rev-vdW-DF2 predicts that titanium on the nitrogen site in freestanding monolayer h-BN has a preferred charge state when the Fermi level lies at the middle of the band gap of 0.00 e.

B3LYP-D4/C-PCM with no outer waters gives [TiO(C2H5NO2)(H2O)4]2+ in water (distorted octahedral, singlet, ligand bound by 1 carboxyl O, protonated at amine N; ligand, in any protonation state: glycinate) a length of the bond between Ti and the carboxyl O of the ligand of 1.930 Å, a Ti–O distance (terminal oxo) of 1.621 Å, a r_min(Ti–O_water) of 2.089 Å and a longest Ti–OH2 bond length of 2.414 Å.

B2GP-PLYP-D3(BJ)//ωB97X-D3(BJ) predicts that gaseous RhCp(SMe2) (name: (cyclopentadienyl)(dimethyl sulfide)rhodium) (remark: not checked against measurements; lacks the spin-orbit correction) has a first VDE of the corresponding monoanion of 1.32 eV.

rev-vdW-DF2//r2SCAN+rVV10 gives the ligand transfer F* + Hacac → acac* + HF, which hands acac to a top Al atom (originally bonded to 3 O and 3 F) on fluorinated α-Al2O3(0001), with 15.3 F per nm² (1.37 nm² cell) (remark: r2SCAN+rVV10 missed its lab check on barriers; a higher saddle may lie on the way; a lower path may exist; a surface atom is also pulled from its site; the product has a lower form; the saddle may be that of another motion) an overall activation energy with desorption included, taken as the largest climb from any state to a later one of 2.67 eV.

RPBE//r2SCAN+rVV10 gives the reaction In* + 3 F* + 3 Sn(acac)2(g) → In vacancy + In(acac)3(g) + 3 SnF(acac)(g) at a top In atom (originally bonded to 3 O and 3 F) on fluorinated (111)-oriented slab of bixbyite In2O3 with 3.4 × 10¹⁴ fluorine atoms per cm² (1.78 nm² supercell) (remark: r2SCAN+rVV10 missed its lab check on which materials etch) an overall energy of reaction per atom etched of 1.53 eV.

r2SCAN+rVV10 predicts that an isolated slab with 8 metal-atom layers built from bulk ferroelectric Pca21 Hf0.5Zr0.5O2 in the (110) orientation (c-axis polarization, alternating hafnium and zirconium planes, uncovered surfaces) (remark: the same calculation in HSE06 missed its lab check; the k-mesh can miss a band edge) has an ionization energy (IE) from the bulk VBM to the mean vacuum level of the two faces of 6.16 eV.

HSE06 on r2SCAN geometries gives an O atom (of a hydroxyl; neighbours Zn at 1.95 Å (which has 4 O), In at 2.23 Å (5 O); H at 0.996 Å; 1.0 Å from the defect) at interstitial H (charge -1; as a hydroxyl; nearest metals Zn at 2.4 Å, Zn at 2.5 Å, In at 2.6 Å, Zn at 2.7 Å and In at 2.9 Å) in In-Zn-O in the amorphous phase (In:Zn at. ratio 1:5) (remark: such values missed their lab check; a learned potential made the glass; it may ionize in a larger cell; metals trap two of the electrons, and in HSE06 such forms are almost never as stable as charge +1) a ¹⁷O C_Q of 6.01 MHz and a quadrupole asymmetry parameter η of 0.31.

rev-vdW-DF2 with HSE06 band edges predicts that Mg on Al's site in GaAl7N8 [Cm] (an ordered alloy, on the 2a site with 4 N neighbours at a mean 1.90 Å, with the pure elements as reservoirs) (remark: not checked against measurements) has a formation energy ΔEf with the Fermi level at the center of the bandgap of 1.84 eV and a favoured charge state with the Fermi energy at the middle of the band gap of -1 e.